{"formula": "HfGe/AlN(0001) interface", "xc": "r²SCAN with HSE06 band edges", "remark": "this method failed its lab check", "barrier height ΦBn [eV]": 2.44, "barrier height ΦBp [eV]": 3.16}
{"formula": "RhSi/SiGe(001) interface", "xc": "r²SCAN with HSE06 band edges", "barrier height ΦBn [eV]": 0.84, "barrier height ΦBp [eV]": 0.19}
{"formula": "NbIr/diamond(111) interface", "xc": "r²SCAN with HSE06 band edges", "remark": "this method failed its lab check", "barrier height ΦBn [eV]": 4.05, "barrier height ΦBp [eV]": 1.25}
{"formula": "amorphous Sm0.9Al0.1O1.09N0.27 on GaAs", "xc": "r²SCAN with hybrid band edges", "remark": "a learned potential made the glass; this method failed its lab check; 4f levels left out", "conduction-band edge of Sm₀.₉Al₀.₁O₁.₀₉N₀.₂₇ above that of GaAs [eV]": 1.511, "valence-band edge of GaAs above that of Sm₀.₉Al₀.₁O₁.₀₉N₀.₂₇ [eV]": 1.001}
{"formula": "Mo(100) on a Sr₃GeO(010) substrate", "xc": "r²SCAN+rVV10 with HSE06 band edges", "remark": "this method failed a lab check: a barrier's change between two metals on one substrate", "barrier height ΦBn [eV]": 0.69, "barrier height ΦBp [eV]": -0.03}
{"formula": "YSb on BP(110)", "xc": "r²SCAN with HSE06 band edges", "remark": "this method failed a lab check: a barrier's change between two contacts on one III–V crystal; this method failed a lab check: a barrier's change between two nitrides or other such compounds on Si or Ge", "barrier height ΦBn [eV]": 1.33, "barrier height ΦBp [eV]": 0.62}
{"formula": "In(101) on a SrTiO₃(100) substrate", "xc": "r²SCAN+rVV10 with HSE06 band edges", "remark": "this method failed a lab check: a barrier's change between two metals on one substrate", "barrier height ΦBn [eV]": 0.45, "barrier height ΦBp [eV]": 2.88}
{"formula": "Ta₄N₅(100) on an Ag₂GeS₃(100) substrate", "xc": "r²SCAN+rVV10 with HSE06 band edges", "remark": "this method failed a lab check: a barrier's change between two metals on one substrate", "barrier height ΦBn [eV]": 0.10, "barrier height ΦBp [eV]": 1.52}
{"formula": "S-doped NiGe(212)/Ge(001) interface (S on Ge site)", "case": "1.55×10¹⁴ atoms/cm²", "xc": "DFT (r2SCAN)", "remark": "a nearly equal site gives another shift; the Fermi level reaches a band edge; an idealized interface; this method failed its lab check", "Schottky barrier height for electrons, φBn [eV]": 0.16, "ΦBp [eV]": 0.20}
{"formula": "Os(0001) on a Ge₂As₂Te₅(0001) substrate", "xc": "r²SCAN+rVV10 with HSE06 band edges", "remark": "this method failed a lab check: a barrier's change between two metals on one substrate", "barrier height ΦBn [eV]": 0.05, "barrier height ΦBp [eV]": 0.40}
{"formula": "ScGe(010) on a Ge(110) substrate", "xc": "r²SCAN+rVV10 with HSE06 band edges", "remark": "this method failed a lab check: a barrier's change between two metals on one substrate", "barrier height ΦBn [eV]": 0.83, "barrier height ΦBp [eV]": -0.16}
{"formula": "WSi2 on Si(110), with segregated Li", "xc": "r²SCAN with HSE06 band edges", "remark": "this method failed its lab check", "barrier height ΦBn [eV]": 0.30, "barrier height ΦBp [eV]": 0.82}